First-principles data

collision-limit rate theory on CCSD(T)//ωB97X-D3(BJ) run on gas-phase ligand-exchange reaction AlCl3 + SiH3N(CH3)2 → Al(N(CH3)2)Cl2 + SiH3Cl (remark: not checked against measurements; no saddle was found, and the real rate may be far lower; the pair may be trapped as a complex) finished: log10 of the upper-bound bimolecular rate constant in cm³/(molecule·s) at 100 °C (high-pressure limit) = -11.6, log10 of the upper-bound bimolecular rate constant in cm³/(molecule·s) at 200 °C (high-pressure limit) = -11.3, log10 of the upper-bound bimolecular rate constant in cm³/(molecule·s) at 300 °C (high-pressure limit) = -11.0, log10 of the upper-bound bimolecular rate constant in cm³/(molecule·s) at 400 °C (high-pressure limit) = -10.9
r2SCAN+rVV10 run on one Bi atom on free-standing graphene with a hexavacancy (one ring removed) (remark: this method missed its lab check; the top is a crossing of two electronic states) finished: saddle-point energy for passing through, measured from the free-atom limit = -5.17 eV, energy at the through-sheet saddle point with respect to bulk bismuth = -2.62 eV, transition-state energy of through-layer migration, adatom on the pristine layer as reference = -4.99 eV
rev-vdW-DF2 run on the reaction BCl2* → BCl* + Cl* on Mo(110) (remark: not checked against measurements) finished: reaction energy with each species adsorbed separately = -1.14 eV
ωB97X-D3(BJ) run on gaseous AlMe2(NEtMe)⁻, doublet, anion of: (ethylmethylamido)dimethylaluminium (remark: the ion is at best metastable) finished: Hirshfeld charge on Al = 0.08 e, Hirshfeld charge q(CH3) of each methyl ligand = -0.34 e, Hirshfeld charge on the NEtMe ligand = -0.40 e, Hirshfeld spin on Al = 0.72, Hirshfeld spin population on each methyl ligand = 0.09, sum of Hirshfeld atomic spin populations over the ethylmethylamido ligand = 0.10
rev-vdW-DF2 run on CH2CH on the Si-terminated C49-TiSi2(021) surface (a < c < b) finished: minimum adsorbate–surface C–Si distance = 1.86 angstrom, minimum adsorbate–surface C–Ti distance = 2.42 angstrom, r_max(C–H), adsorbate-internal bonds = 1.10 angstrom, C–C bond length in the adsorbate = 1.37 angstrom
DFT (r2SCAN) run on N-doped 3C-SiC (F-43m, 4.5×10²⁰ cm⁻³, 0.926% of C sites substituted), neutral dopants arranged periodically, fixed undoped r2SCAN cell, without spin-orbit interaction (remark: not checked against measurements) finished: rigid-band EF − E_CBM of the pure host at equal electron concentration = 0.305 eV, Fermi-level density of states N(EF) for the same number of electrons in rigid host bands = 2.3e+21 per eV per cm³
r2SCAN-D4//ωB97X-D3(BJ) run on reaction SnH2F2(g) + e⁻ → SnHF2⁺(g) + H⁻(g) + e⁻ (remark: not checked against measurements) finished: thermodynamic threshold (T = 0 K) = 11.28 eV
rev-vdW-DF2//r2SCAN+rVV10 run on hydroxylated hexagonal La2O3(0001) with a surface OH concentration of 10.0 × 10¹⁴ cm⁻², reaction O-H* + SiMe3(NMe2) → O-SiMe3* + HNMe2 (first ligand exchange), 1.20 nm² slab cell (remark: r2SCAN+rVV10 missed its lab check on barriers; a higher saddle may lie on the way) finished: activation barrier from the adsorbed state = 1.07 eV, ETS − E(separated reactants) = 0.40 eV, backward barrier from the adsorbed products = 2.01 eV, effective energy barrier including the desorption step (largest climb from any state to any later state) = 1.07 eV